| Crystal | System | Method | Remark | Result |
|---|---|---|---|---|
| otherwise H-covered Si(001)-2×1 | reaction SiH3CH3(g) → SiH3* + CH3* (dissociative adsorption) at the two atoms of one dimer (bare Si and bare Si), 2.36 nm² cell | transition-state theory on RPBE//r2SCAN+rVV10 | r2SCAN+rVV10 missed its lab check on barriers | log₁₀ of the rate of crossing the barrier from the gas, per free site, in s⁻¹, at p = 1 Torr and T = 400 °C -8.8; log₁₀ of the rate of crossing the barrier from the gas, per free site, in s⁻¹, at p = 1 Torr and T = 600 °C -6.3; log₁₀ of the rate of crossing the barrier from the gas, per free site, in s⁻¹, at p = 1 Torr and T = 800 °C -4.6; log₁₀ of the rate of crossing the barrier from the gas, per free site, in s⁻¹, at p = 1 Torr and T = 1000 °C -3.5 |
| low-cristobalite SiO2(101) with 4.9 single silanol groups per square nanometre | reaction O-TaCl4* + SiH4 → O-TaHCl3* + SiH3Cl (ligand swap with a co-reactant; following O-H* + TaCl5 → O-TaCl4* + HCl; the grafted Ta is bonded to one O and one OH of the surface), lateral cell area of 1.63 nm² | transition-state theory on HSE06-D3(BJ)//r2SCAN+rVV10 | not checked against measurements | log₁₀ of the rate of crossing the barrier from the gas, per free site, in s⁻¹, at p = 1 Torr and T = 100 °C -5.8; log₁₀ of the rate of crossing the barrier from the gas, per free site, in s⁻¹, at p = 1 Torr and T = 200 °C -3.9; log₁₀ of the rate of crossing the barrier from the gas, per free site, in s⁻¹, at p = 1 Torr and T = 300 °C -2.6; log₁₀ of the rate of crossing the barrier from the gas, per free site, in s⁻¹, at p = 1 Torr and T = 400 °C -1.7; log10 k_ads→TS (k in s⁻¹) at 100 °C -1.3; log10 k_ads→TS (k in s⁻¹) at 200 °C 1.4 |
| adsorbate-free Si0.5Ge0.5(001)-(2×1) | reaction AsH3(g) → AsH2* + H* (dissociative adsorption) at the two atoms of one dimer (bare Si and bare Si), lateral cell area of 2.46 nm² | transition-state theory on RPBE//r2SCAN+rVV10 | r2SCAN+rVV10 missed its lab check on barriers; one random arrangement of the alloy | log₁₀ of the rate of crossing the barrier from the gas, per free site, in s⁻¹, at p = 1 Torr and T = 400 °C 0.5; log₁₀ of the rate of crossing the barrier from the gas, per free site, in s⁻¹, at p = 1 Torr and T = 600 °C 0.9; log₁₀ of the rate of crossing the barrier from the gas, per free site, in s⁻¹, at p = 1 Torr and T = 800 °C 1.3; log₁₀ of the rate of crossing the barrier from the gas, per free site, in s⁻¹, at p = 1 Torr and T = 1000 °C 1.6; log10 k_ads→TS (k in s⁻¹) at 400 °C 8.0; log10 k_ads→TS (k in s⁻¹) at 600 °C 9.1 |
| 4H-polytype SiC(0001) otherwise covered by H | reaction SiH2Cl2(g) → SiH2Cl* + Cl* (dissociative adsorption) at two neighbouring top atoms (bare Si and bare Si), lateral cell area of 0.98 nm² | transition-state theory on rev-vdW-DF2//r2SCAN+rVV10 | r2SCAN+rVV10 missed its lab check on barriers; a spin crossing wasn't calculated; its electronic state is in doubt | log₁₀ of the rate of crossing the barrier from the gas, per free site, in s⁻¹, at p = 1 Torr and T = 1100 °C 3.3; log₁₀ of the rate of crossing the barrier from the gas, per free site, in s⁻¹, at p = 1 Torr and T = 1350 °C 3.2; log₁₀ of the rate of crossing the barrier from the gas, per free site, in s⁻¹, at p = 1 Torr and T = 1600 °C 3.2 |
| Ge(110) with H termination away from the reaction site | reaction GeH4(g) → GeH3* + H* (dissociative adsorption) at two bonded surface atoms (bare Ge and bare Ge), lateral cell area of 1.36 nm² | transition-state theory on rev-vdW-DF2//r2SCAN+rVV10 | r2SCAN+rVV10 missed its lab check on barriers | log₁₀ of the rate of crossing the barrier from the gas, per free site, in s⁻¹, at p = 1 Torr and T = 300 °C -2.9; log₁₀ of the rate of crossing the barrier from the gas, per free site, in s⁻¹, at p = 1 Torr and T = 400 °C -2.0; log₁₀ of the rate of crossing the barrier from the gas, per free site, in s⁻¹, at p = 1 Torr and T = 500 °C -1.4; log10 k_ads→TS (k in s⁻¹) at 300 °C 4.5; log10 k_ads→TS (k in s⁻¹) at 400 °C 5.6; log10 k_ads→TS (k in s⁻¹) at 500 °C 6.4 |
| F/H-terminated AlN(10-10) (one F per surface Al, one H per surface N) | etch step *AlF + *NH + HF(g) → *AlF-F + *NH-H (HF splitting its H-F bond over AlF and NH), 0.93 nm² slab model | transition-state theory on r2SCAN+rVV10 | not checked against measurements | base-10 logarithm of the reaction rate in s⁻¹ per unoccupied site, starting from the gaseous reactant at 1 Torr and 25 °C -16.3; base-10 logarithm of the reaction rate in s⁻¹ per unoccupied site, starting from the gaseous reactant at 1 Torr and 250 °C -8.4; base-10 logarithm of the reaction rate in s⁻¹ per unoccupied site, starting from the gaseous reactant at 1 Torr and 600 °C -4.1; log10 of the elementary-step rate constant in s⁻¹ from the adsorbed state at T = 25 °C -15.5; log10 of the elementary-step rate constant in s⁻¹ from the adsorbed state at T = 250 °C -3.9; log10 of the elementary-step rate constant in s⁻¹ from the adsorbed state at T = 600 °C 2.3 |
| bare (0001) surface of α-Al2O3 | etch step NF3(g) → F (on 1 Al) + NF2 (on 1 O) (NF3 breaking its N-F bond), A = 1.37 nm² per surface cell | transition-state theory on HSE06-D3(BJ)//r2SCAN+rVV10 | not checked against measurements; a lower path may exist | log10 of the rate per vacant site in s⁻¹ for barrier crossing from the gas phase, 1 Torr and 25 °C 3.9; log10 of the rate per vacant site in s⁻¹ for barrier crossing from the gas phase, 1 Torr and 250 °C 3.2; log10 of the rate per vacant site in s⁻¹ for barrier crossing from the gas phase, 1 Torr and 600 °C 3.0; log10 k_ads→TS (s⁻¹) at 25 °C, adsorbed state as reactant 6.8; log10 k_ads→TS (s⁻¹) at 250 °C, adsorbed state as reactant 9.6; log10 k_ads→TS (s⁻¹) at 600 °C, adsorbed state as reactant 11.1 |
| clean Ge(001)-(2×1) surface | reaction AsH3(g) → AsH2* + H* (dissociative adsorption; AsH2 goes to the Ge atom and H to the Sn atom) at neighbouring atoms of two dimers in one row (bare Ge and bare Sn), lateral cell area of 2.56 nm² | transition-state theory on rev-vdW-DF2//r2SCAN+rVV10 | r2SCAN+rVV10 missed its lab check on barriers | log₁₀ of the rate of crossing the barrier from the gas, per free site, in s⁻¹, at p = 1 Torr and T = 300 °C 2.1; log₁₀ of the rate of crossing the barrier from the gas, per free site, in s⁻¹, at p = 1 Torr and T = 400 °C 2.2; log₁₀ of the rate of crossing the barrier from the gas, per free site, in s⁻¹, at p = 1 Torr and T = 500 °C 2.2 |
| bare Rh(111) surface | etch step HF(g) → F (on 3 Rh) + H (on 3 Rh) (HF breaking its H-F bond), A = 0.99 nm² per surface cell | transition-state theory on RPBE//r2SCAN+rVV10 | not checked against measurements; its electronic state is in doubt; r2SCAN+rVV10's magnetism here may be an artefact | log10 of the rate per vacant site in s⁻¹ for barrier crossing from the gas phase, 1 Torr and 25 °C -7.7; log10 of the rate per vacant site in s⁻¹ for barrier crossing from the gas phase, 1 Torr and 250 °C -2.9; log10 of the rate per vacant site in s⁻¹ for barrier crossing from the gas phase, 1 Torr and 600 °C -0.2 |
| LaF3(0001) | ligand transfer F* + AlCl(CH3)2 → CH3* + AlFCl(CH3), which hands CH3 to a top La atom (originally bonded to 9 F), 1.33 nm² cell | transition-state theory on rev-vdW-DF2//r2SCAN+rVV10 | r2SCAN+rVV10 missed its lab check on barriers; a higher saddle may lie on the way; a lower path may exist; the products lie above the transition state | log10 of the rate per vacant site in s⁻¹ for barrier crossing from the gas phase, 1 Torr and 350 °C -6.0; log10 k_ads→TS (s⁻¹) at 150 °C, adsorbed state as reactant -13.7; log10 k_ads→TS (s⁻¹) at 250 °C, adsorbed state as reactant -8.8; log10 k_ads→TS (s⁻¹) at 350 °C, adsorbed state as reactant -5.4 |